DFT results

Task: estimate the r2SCAN+rVV10 result for Bi$_2$PtO$_2$Br$_4$ [P2$_1$/m].
Answer: net magnetic moment μ 0.00 Bohr magnetons per atom

Task: estimate the r2SCAN+U result for RaBaFe4O8 [P312].
Answer: net magnetic moment μ 0.00 Bohr magnetons per atom

Task: estimate the PBE result for LiMn6Bi6 [P-62m].
Answer: net magnetic moment μ 1.66 Bohr magnetons per atom

Q: What does r2SCAN give for EuBeSi2N4 [P-62c] (remark: the magnetic order is undecided)?
A: The net magnetic moment μ is 0.88 Bohr magnetons per atom.